First-principles data

crystal	space group	case	theory	remark	result
Ir2S3	Pbcn	(010) surface, 6.0 Å film	PET-OMAD-S (machine-learned potential)	-	E_surf 1.33 J/m2
Tl2HgSe2	Pbam	-	r²SCAN+rVV10	-	hole eff. mass (directional harmonic avg.) 1.034 m_e
BaMg2AuSi	I4mm	-	DFT-HSE06	doubtful: it includes the strain energy of another functional's geometry	formation energy -0.50 eV atom⁻¹
Fe7InCN	F-43m	-	BEEF-vdW	-	formation energy 0.09 eV atom⁻¹
ZrZn3	P63/mmc	neutral Zn vacancy, 24-atom cell, Zn-rich	DFT-PBEsol	-	formation energy E_f 1.63 eV
Ga7N3As4	R3	neutral Ga vacancy (site 1 of 3), 42-atom cell	DFT-r2SCAN	-	mean outward relaxation of the nearest neighbours around the defect -0.388 Å; largest displacement magnitude among host-lattice atoms 0.429 Å
BaGaAlTe4	P4/nbm	(100) surface, 8.4 Å film	DFT (LDA)	-	calculated minimum direct energy gap 1.664 eV
ZrAg2	I4/mmm	(100) surface plane, 5.3-Å-thick slab	DFT-HSE06	doubtful	electronic density of states near the Fermi level (within about 0.2 eV) 0.462 states/eV per atom
ScAl5N6	P3m1	Ge incorporated on the Al sublattice (Ge_Al) (site 1 of 5), 1 out of 20	Hartree-Fock	-	net μ_spin per cell 1 μB; highest spin moment of any atom 0.069 μB
ordered Ba0.875Sr0.125S	P-6m2	-	DFT (LDA)	-	hole eff. mass (directional harmonic avg.) 0.434 m_e
ordered AlP0.125As0.625Sb0.25	Cm	neutral Al vacancy defect (Vac_Al) (site 5 of 8), 32-atom cell, μi = μi(pure element)	DFT-HSE06	doubtful: it includes the strain energy of another functional's geometry	formation energy E_f 3.44 eV
CoPt5Ni4	P4/mmm	(110) surface plane, 5.7-Å-thick slab	DFT-r2SCAN	-	E_surf 2.26 J/m2